formula & symmetry & system & theory & remark & result \\
\hline
O vacancy near the amorphous SiO$_2$/β-Ga$_2$O$_3$($\bar{2}$01) interface & - & 6.1 Å into β-Ga$_2$O$_3$ from interface 2, site bonded to 4 Ga & DFT-r2SCAN & one site in one model; a metastable level in HSE06; not converged with the cell's size; an unsure charge correction; the same calculation in HSE06 missed its lab check & (+2/+1) trap energy level above the β-Ga$_2$O$_3$ valence band (E$_T$ − E$_V$) 2.60 eV \\
zinc-blende ZnSe & F-43m & vacancy of Se, net spin 1 μB at charge +1 and 0 μB at charge 0 & DFT-r2SCAN & one charge is never the lowest (negative U) & mass-weighted displacement ΔQ between charge states +1 and 0 13.06 amu^½ Å; maximum atomic displacement between charge states +1 and 0 0.96 Å \\
BeO & P6$_3$mc & cleavage on the (0001) plane, wz, cut across a 1.65 Å interplanar spacing, Be/O terminations on opposite sides & DFT-r2SCAN & not checked against measurements; may depend on the slab's thickness & relaxed W$_{sep}$ (1×1 cell, total for the two surfaces) 9.01 J/m^2; rigid decohesion energy (sum over both surfaces, no relaxation) 9.83 J/m^2; rigid W$_{sep}$ per broken bond 3.86 eV \\
the aqueous cleavage of the Si-O bond of Si(CH3)(OH)2-OSiH3 (a cluster model of a low-k organosilicate) by HF & - & 2 further explicit waters, etchant at 1 mol/L, associative path & r²SCAN-D4/SMD//B3LYP-D4 & this method missed its lab check; in ωB97M-V/SMD it lies below a neighboring minimum, so is no barrier from that side & relative Gibbs energy of TS3 (Si-O scission, 25 °C, separated reactants = 0) 43.2 kJ mol⁻¹ \\
bare (111)-oriented palladium surface & - & Cl atom (bonded to Mo, and to Pd of the surface; one of 2 alike) of intact adsorbed MoO2Cl2, θ = 0.95 nm⁻² & r²SCAN on r²SCAN+rVV10 geometries & at best metastable, as a reacted form is lower & ground-state Bader charge of Cl -0.47 e; Bader charge on core-ionised Cl, counting the hole's positive charge 0.00 e; extra electrons in the adsorbate's Bader volumes with the core hole relative to the ground state (overestimate of charge transfer) 0.65; spread of initial-state Cl 2p3/2 binding-energy shifts over like sites (maximum minus minimum) 0.07 eV \\
SiO$_2$ α-quartz (0001) with 9.7 geminal Si–OH per nm², following replacement of 6.3 OH per nm² with Cl & - & one impact of a neutral 50 eV Ar atom, 0° incidence, line of flight 1.52 Å from Cl located 0.7 Å above the top and 1.33 Å from O located 2.2 Å under the top, surface temperature 0 K, at the frame of greatest force on the projectile & PBEsol on r²SCAN geometries & not checked against measurements; one trajectory, not a mean & potential energy U, with U = 0 for the slab at rest and the projectile infinitely far away 11.88 eV \\
bare rutile-phase SnO$_2$(110) slab & - & reaction Sn(CF3COO)3* + CF3COOH(g) → Sn(CF3COO)4* + H* (on O) at a top Sn atom (originally bonded to 5 O), surface unit cell of 1.29 nm² & rev-vdW-DF2//r²SCAN+rVV10 & not checked against measurements; a state may be metastable; crowded by its periodic images; sensitive to the slab's thickness & ΔE of ligand uptake -0.30 eV \\
hydroxylated α-Al$_2$O$_3$(0001) surface with 5.1 terminal and 5.1 bridging OH groups per nm² & - & C atom (bonded to 2 H, O and C) of intact adsorbed EtOH, θ = 0.73 nm⁻² & PBEsol ΔSCF on r²SCAN+rVV10 geometries & not checked against measurements; a bond of the surface opens & core-level C 1s binding-energy shift relative to C bonded to 2 H, O and C in gaseous EtOH 0.81 eV \\
NbAl$_3$ & I4/mmm & iron incorporated on the niobium sublattice (Fe$_{\mathrm{Nb}}$) & optB86b-vdW on r²SCAN geometries & not checked against measurements & solution energy of Fe relative to bulk Fe and bulk Nb 1.43 eV \\
zircon-type HfSiO$_4$ & - & yttrium–hydrogen complex (Y$_{\mathrm{Hf}}$–H$_{\mathrm{i}}$), charge -1, spin 1/2, about C1 symmetry, nucleus: Y with 8 O at 2.22 to 2.41 Å and 1 H at 2.71 Å, part of the defect, 2.71 Å from the atom with the most spin & r²SCAN on HSE06 geometries & this charge is never the stable one; the isotropic part lacks core polarization & ⁸⁹Y Fermi contact coupling a$_{iso}$ 2.72 MHz; A$_{dip}$(⁸⁹Y) (A∥ = A$_{iso}$ + 2A_dip) 0.07 MHz \\
Ga-Zn-O in the amorphous phase (Ga:Zn at. ratio 1:2) & - & O atom (bonded to 1 Ga and 3 Zn; 3.84 Å from the defect) at interstitial H (charge -1; as a hydroxyl; nearest metals Zn at 2.4 Å, Zn at 2.5 Å, Ga at 2.6 Å, Zn at 2.7 Å and Ga at 3.2 Å) & DFT-r2SCAN & such values missed their lab check; a learned potential made the glass; the structure isn't a minimum in HSE06; metals trap two of the electrons, and in HSE06 such forms are almost never as stable as charge +1; includes a lasting rearrangement of the glass & NQCC C_Q for ¹⁷O -2.28 MHz; asymmetry parameter of the nuclear quadrupole interaction 0.58 \\
Eu-doped monoclinic HfO$_2$ (P21/c) with Eu on 18.8% of cation sites and charge-compensating vacancies on 4.69% of O sites & - & cell and ions relaxed to zero stress, single Hf$_{26}$Eu$_6$O$_{61}$ SQS cell & HSE06 on r²SCAN+rVV10 geometries & not checked against measurements; 4f levels left out & calculated band gap E$_g$ (counting any defect levels) 5.43 eV \\
amorphous In-Ga-Zn oxide (In:Ga:Zn = 1:1:2) & - & Zn atom (bonded to 4 O; 3.87 Å from the defect) at interstitial H (charge +1; as a hydroxyl; nearest metals In at 2.7 Å, In at 2.8 Å, Zn at 2.9 Å, Zn at 2.9 Å and Ga at 3.1 Å) & HSE06 on r²SCAN geometries & such values missed their lab check; a learned potential made the glass & ⁶⁷Zn quadrupole coupling C_Q (eQV_zz/h) 22.6 MHz \\
AuAl$_2$ & Fm$\bar{3}$m & vacancy-mediated migration of chromium, substituting for Al, as a complex with a vacant Al site & optB86b-vdW on r²SCAN geometries & the same calculation in r2SCAN missed its lab check & Q at fixed vacancy concentration 0.99 eV \\
substitutional C on an outer-layer N site of a free-standing MoSi$_2$N$_4$ monolayer & - & - & DFT-HSE06 & depends on the cell's size; not checked against measurements & formation energy when neutral (from graphite and N2 gas) 3.74 eV \\
Zn ad-cluster of 4 atoms on Cu(100) & - & most stable structure located, not reacted with the substrate & DFT-PBEsol & the same calculation in r2SCAN+rVV10 missed its lab check; a larger cell may hold a lower, longer shape & cluster binding energy per atom vs. separated adatoms on the surface (positive = bound) 0.11 eV; ΔE for detaching one adatom to infinite separation on the surface 0.12 eV; formation energy per atom with respect to bulk metal -0.16 eV; per-atom atomization energy of the supported cluster, to free atoms and the bare surface 1.74 eV; binding energy relative to separate adsorbed clusters of 2 and 2 atoms (positive if bound) 0.13 eV \\